First-principles data

Task: estimate the r²SCAN result for orthorhombic Rh₄Fe₃Mg in Pmmm.
Answer: resistivity times mean free path along worst axis 26.1 ×10⁻¹⁶ Ω m² and spin polarisation of current 80 %